Computed values

[ωB97X-D3(BJ)] gas-phase reaction WCl5 + SiH3OH → W(OSiH3)Cl4 + HCl, second reactant: a molecular model of a lone silanol, in its smallest model; surface modeled: silica: ΔrS(298 K, 1 bar) = -14.2 J/(mol K), ZPE correction to ΔH_rxn = -7.3 kJ mol⁻¹
[r²SCAN] AsB (F-43m, No. 216), Be_i at the B-terminated core of the 30° Shockley partial, Burgers vector 1/6⟨112⟩, line along ⟨110⟩, glide plane (111), core structure: glide set, with its core atoms paired along the line, one defect per 13.5 Å of line (remark: this method missed its lab check in Si): dislocation binding energy for a Fermi level 0.11 eV above the valence band maximum, positive if attractive = 1.59 eV, dislocation binding energy for a Fermi level 0.7 eV above the valence band maximum, positive if attractive = 2.77 eV
[r2SCAN on r2SCAN+rVV10 geometries] amino-functionalized (001) facet of monoclinic-phase HfO2, carrying 3.8 NH2 bridges and 3.8 OH bridges per nm², surface N atom (bonded to 2 H, and to O of the adsorbate; donating an H bond to O; 2.0 Å above the adsorbate-free surface's top heavy atom) beside reacted O3 (split into HO2 (with H from the slab, on Hf) and H2NO (with NH2 from the slab, with no bond to the surface)), adsorption density 0.95 nm⁻² (remark: the surface is metastable, as it has a lower form; other products may be lower; less sure, as electrons probably drifted into a level that the hole pulls down): N Bader charge (core-hole state, incl. hole charge) = -0.56 e
[HSE06 on r2SCAN geometries] amorphous Ga-Zn-O with Ga:Zn = 2:1, O atom (neighbours Ga at 1.93 Å (which has 5 O), Zn at 1.97 Å (4 O), Ga at 1.98 Å (4 O), Zn at 2.08 Å (4 O); 2.44 Å from the defect) at interstitial H (charge -1; as H on metal; nearest metals Zn at 1.7 Å, Ga at 1.7 Å, Ga at 2.8 Å, Ga at 3.0 Å and Ga at 3.4 Å) (remark: such values missed their lab check; a learned potential made the glass; usually not the lowest form at this charge): C_Q(¹⁷O) = 2.57 MHz, EFG asymmetry parameter η = 0.57
[r2SCAN+rVV10] Ir(111), with a quarter layer of O in fcc hollows (2×2), band of the symmetric Ru-C stretch of CH bonded to two C and Ru (one mode per cell) at the reacting site after the step RuCp2 → C10H9Ru* + H* (RuCp2 dissociates at a C-H bond of a ring), 1.0 nm² surface cell (remark: such values missed their lab check in r2SCAN+rVV10; the product may have lower forms): harmonic frequency = 325 1/cm, harmonic wavenumber after deuteration (H → D) = 308 1/cm
[r2SCAN-D4//ωB97X-D3(BJ)] gas-phase dissociative ionization e⁻ + SiMe2(NMe2) → SiMe2 + NMe2⁺ (rearranged) + 2 e⁻ (remark: not checked against measurements): thermodynamic threshold (T = 0 K) = 8.97 eV
[RPBE on rescaled r2SCAN geometries] Si2Ti (Fddd, No. 70), freestanding (111) thin film (t = 1.24 nm), a the shortest and c the longest lattice parameter, 20-atomic-layer film, Si-terminated top and bottom by a cut 0.28 Å above the next Si layer, Cl coverage of 4.4 atoms/nm² as an ordered layer on the top face, temperature 300 K, transport direction [1-10] (remark: not checked against measurements; for the clean film: partly reconstructed from the ideal cut): ballistic conductance normalised by that of the bare film for the same transport direction = 0.926
[PW6B95-D3(BJ)//ωB97X-D3(BJ)] intermediate of the gas-phase ligand exchange TaCp(CO)4 + AlCl3 → TaCl(CO)4 + AlCpCl2, singlet state, old and new bonds both present (remark: not checked against measurements): enthalpy relative to the separated reactants at 298 K = 7.3 kJ mol⁻¹
[ωB97X-D3(BJ)] the transition state of the gas-phase protolysis GeCl4 + CH3CH2OH → GeCl3OCH2CH3 + HCl, singlet path: distance between the H and Cl atoms of the bond being made = 1.61 Å, Mayer bond order of the forming H-Cl bond = 0.46
[RPBE on r2SCAN geometries] SiTi (Pnma, No. 62), Cd-for-Ti substitution, element-rich limits at μi = μi(pure element) or where a vacancy formation energy reaches zero, other compounds neglected (remark: not checked against measurements): solution energy of Cd under Ti-rich conditions, relative to bulk Cd = 3.73 eV, solution energy of Cd under Si-rich conditions, relative to bulk Cd = 2.25 eV
[r2SCAN+rVV10] bare Ge(100), with buckled dimers (p(2×2)), band of the antisymmetric N-C stretch of CH3 bonded to N (mixed with the rock of CH3 bonded to N; the higher in wavenumber of 2 such; 4 modes per cell) at the reacting site after the step Hf(NMe2)4 → Hf(NMe2)3* + NMe2*, 1.3 nm² cell (remark: the product may have lower forms): harmonic vibrational frequency of the band's lowest mode = 1133 1/cm, ν̃_harm of the band's highest-wavenumber component = 1185 1/cm, harmonic vibrational frequency for an electric field normal to the surface = 1161 1/cm, harmonic wavenumber ν̃ probed by an in-plane electric field = 1169 1/cm
[r²SCAN] a Ga vacancy near the interface of HfO2 on GaAs(110), 7.1 Å into the GaAs from interface 2, the lower (110) face of GaAs against HfO2, at a site bonded to 4 As (remark: one site in one model; one charge is only metastable; the defect moves or rebonds away from this site; the same calculation in HSE06 missed its lab check): ε(+3/+1) − E_VBM, GaAs = -0.17 eV, ε(+2/+1) − E_VBM, GaAs = -0.41 eV, ε(0/-1) − E_VBM, GaAs = -0.06 eV
[r2SCAN+rVV10 on rev-vdW-DF2 geometries] unmodified Cu2O (111) surface, ordered monolayer of the sulfonic acid C6H6O3S (R-SO3H → RSO3* + H*, R = phenyl, H* on a surface anion), surface density 4.84 molecules per nm², 3 in each cell (remark: this kind of calculation missed its lab check; such changes were mostly too negative; a non-stoichiometric surface may be more stable; not every molecule is bonded to the surface; protons moved, so the layer isn't quite the equation's product; includes a rearrangement of the surface): work function change upon coating (vacuum level shift, no band bending) = 0.36 eV
[RPBE at r2SCAN's lattice] wurtzite ZnO (P63mc), Mg on Zn's site next to Si on Zn's site, charge +2, Cs symmetry, local vibrational mode: the 3rd highest of 9 found about its light atoms (remark: its lab check passed, but had no case like this; further local modes may be missing): harmonic vibrational frequency = 818 1/cm
[HSE06] interstitial oxygen near the interface of an Al2O3 layer on Ga-terminated GaAs(001), 6.2 Å into the amorphous Al2O3 from interface 1, the upper cation-terminated (001) face of GaAs against Al2O3, bonded to 1 Al + 1 O at charge 0, bonded to 3 Al at charge -2 (remark: one site in one model; shallow levels aren't counted; the defect moves or rebonds away from this site; its depth differs with its charge): defect charge q stable over the whole GaAs bandgap = -2 e
[rev-vdW-DF2] reaction 5 AlH3(N(CH3)3)(g) + 2 NiCp(NO)(g) → Ni2Al3(s) + 2 AlCp(g) + 5 N(CH3)3(g) + 5/2 H2(g) + 2 NH3(g) + 2 H2O(g) (remark: this method missed its lab check, putting depositions too far uphill): electronic energy of reaction = -7.96 eV, Gibbs free energy of reaction at 200 °C and 1 bar partial pressure of each gas = -11.41 eV, Gibbs free energy of reaction at 300 °C and 1 bar partial pressure of each gas = -12.24 eV, Gibbs free energy of reaction at 400 °C and 1 bar partial pressure of each gas = -13.06 eV
[HSE06-D3(BJ)//r2SCAN+rVV10] hydroxyl-terminated α-Al2O3(0001) with 15.3 bridging OH groups per nm², etch step *Al + *OH + HF(g) + HF(g) → *Al-F + HF(g) + H2O(g) (HF turning OH into H2O, with a second HF as the proton's relay), 1.37 nm² supercell (remark: not checked against measurements): overall reaction energy at the most favorable site found, separated reactants to separated products = -0.66 eV
[PBEsol] hydroxylated α-cristobalite SiO2(101) (single silanols, 4.9 OH/nm²), band of the O-H stretch of weakly hydrogen-bonded OH bonded to Si and Zr (one mode per cell) at the reacting site after the step Zr-O-H* + HfCl4 → Zr-O-HfCl3* + HCl (earlier: ZrCl4 binds at O-H and loses Cl as HCl, then H2O replaces the grafted group's Cl with OH, releasing HCl (three times)), 1.6 nm² surface cell (remark: such values missed their lab check in r2SCAN+rVV10; the product may have lower forms): harmonic frequency = 3456 1/cm
[r2SCAN+rVV10] w-ZnO with Li at 8.33% of the metal sites and charge-balancing vacancies at 4.17% of the O sites, zero stress, single Zn44Li4O46 SQS, lowest-energy unconstrained switching path found, 48 f.u. reversed: V‡ per cation site = 23.95 Å3, saddle-point c/a ratio = 1.612, calculated Eg (at the transition state) = 1.2 eV
[LAK ΔSCF on r2SCAN geometries] amorphous In-Ga-Zn oxide (In:Ga:Zn = 10:1:1), O atom (neighbours In at 2.15 Å (which has 5 O), In at 2.23 Å (5 O), In at 2.29 Å (6 O), In at 2.33 Å (5 O)), defect-free, quenched sample 6 (remark: not checked against measurements; a learned potential made the glass): O 1s XPS binding energy shift vs. the mean over O atoms in the defect-free film = 0.14 eV
[HSE06-D3(BJ)//r2SCAN+rVV10] bare CoO(100), reaction Co(acnac)* + Hacnac(g) → Co(acnac)2* + H* (on O) (acnac = 4-iminopent-2-en-2-olate) at a top Co atom (originally bonded to 5 O), 1.42 nm² cell (remark: not checked against measurements; another spin state is close in energy; its electronic state is in doubt): reaction energy of ligand uptake = -1.60 eV
[transition-state theory on RPBE with r2SCAN+rVV10's prefactor] lone Sn adatom at a square-microfaceted A step on Cu(111) (remark: the same calculation in r2SCAN+rVV10 missed its lab check on barriers): hopping rate per path for step descent at 25 °C = 22000 s⁻¹, hopping rate per path for step descent at 100 °C = 790000 s⁻¹, hopping rate per path for step descent at 250 °C = 4.6e+07 s⁻¹, hopping rate per path for step descent at 400 °C = 4.4e+08 s⁻¹
[r2SCAN on HSE06 geometries] HfO4Zr (Pc, No. 7), N–Al complex (N(O)–Al(Zr)), polar orthorhombic phase, Hf and Zr in alternate (001) planes, charge +1, spin 1/2, on the O site with 1 Hf and 2 Zr at a mean 2.11 Å, about C1 symmetry, nucleus: O with 2 Hf at 2.03 to 2.13 Å and 1 Zr at 2.11 Å, 2.61 Å from the atom with the most spin: ¹⁷O NQCC = 1.52 MHz, atomic spin population (Voronoi partitioning) = 0.031 electrons
[r2SCAN-D4//ωB97X-D3(BJ)] reactant complex of the gas-phase abstraction Rh(EtCp)(chd) + CH3 → Rh(cyclo[CH2CHCHCHCHCH])(EtCp) + CH4, doublet; chd: 1,3-cyclohexadiene (remark: not checked against measurements): enthalpy relative to the separated reactants at 298 K = -2.2 kJ mol⁻¹
[PBEsol ΔSCF on r2SCAN+rVV10 geometries] Y2O3(111) (bixbyite, clean surface), Cl atom (bonded to 3 Y of the surface) of reacted SiMe3Cl (split into C3H9Si (on O and Y) and Cl (on Y)), adsorption density 0.52 nm⁻² (remark: not checked against measurements; other products may be lower): Cl 2p3/2 core-electron binding energy (CEBE) shift referenced to Cl attached to Si in an isolated Si(CH3)3Cl molecule = -2.07 eV
[r²SCAN] a-In–Ga–Zn–O with cation ratio In:Ga:Zn = 2:1:1, metal atom (of those within 4 Å) whose 1s level changes most at interstitial H (charge +1) (remark: such values missed their lab check; a learned potential made the glass; some sites include a lasting rearrangement of the glass): average magnitude of C_Q(⁷¹Ga) over 7 such Ga sites = 19.4 MHz, magnitude of the weakest ⁷¹Ga NMR quadrupolar coupling C_Q among 7 such Ga sites = 15.0 MHz, maximum magnitude of C_Q(⁷¹Ga) over 7 such Ga sites = 25.4 MHz, 1σ dispersion of the absolute quadrupole coupling constant C_Q of gallium-71 over 7 sites occupied by gallium = 4.0 MHz
[binary-encounter-Bethe (BEB) theory on G0W0 levels//ωB97X-D3(BJ)] gaseous CCl2I, name: dichloroiodomethyl radical (remark: this method missed its lab check): maximum of the total ionization cross section σ_ion(E) for electron collisions = 14.0 Å²
[r²SCAN] non-polar orthorhombic (Pbcn) Hf0.75Zr0.25O2 with Gd on 6.25% of the cation sites and compensating vacancies on 1.56% of the O sites, stress-free, one quasi-random Hf23Zr7Gd2O63 cell (remark: not checked against measurements): shortest cell edge in the pseudocubic setting = 4.971 Å, intermediate axis length of the pseudocubic unit cell = 5.243 Å, largest of the three pseudocubic cell lengths = 5.738 Å
[HSE06 ΔSCF on r2SCAN geometries] CdTe, Cd antisite on the Te site, charge 0, atom: Te with 4 Cd at 2.81 to 3.56 Å, 2.4 Å from the defect (remark: such values missed their lab check, which had only other elements): Te 3d core-level shift relative to the perfect crystal = -0.21 eV
[HISS] N vacancy decorated with 2 H atoms in the interfacial region of Si3N4 on Si(001), 0.3 Å deep in a-Si3N4, measured from interface 1 (remark: one site in one model; a metastable level in HSE06; the passivant doesn't stay bonded at the defect; a nearby site is lower; a lower state of another sort isn't counted; includes a wider rearrangement of the stack; the same calculation in HSE06 missed its lab check): defect level (0/-1) above EV of silicon = 0.32 eV
[G0W0@ωB97X-D3(BJ)//ωB97X-D3(BJ)] gaseous Mo(CO)4(OH2), name: aquatetracarbonylmolybdenum (remark: not checked against measurements): binding energy of occupied level 7, counted from the highest, with levels of like energy grouped = 14.7 eV, binding energy of occupied level 8, counted from the highest, with levels of like energy grouped = 14.9 eV, binding energy of occupied level 9, counted from the highest, with levels of like energy grouped = 15.4 eV, binding energy of occupied level 10, counted from the highest, with levels of like energy grouped = 17.4 eV, binding energy of occupied level 11, counted from the highest, with levels of like energy grouped = 17.7 eV, binding energy of occupied level 12, counted from the highest, with levels of like energy grouped = 18.3 eV
[TASK on r2SCAN geometries] cubic ZnS (F-43m) with Br at 6.25% of the S positions and a dopant density of 1.6 × 10²¹ /cm³, periodically doped with neutral impurities, r2SCAN cell parameters from before doping, excluding SOC (remark: the same calculation in HSE06 missed its lab check; the Fermi level is uncertain; the sampled k-points may miss some valleys): Fermi energy referenced to the VBM = 4.658 eV, absorption-edge blueshift = 0.978 eV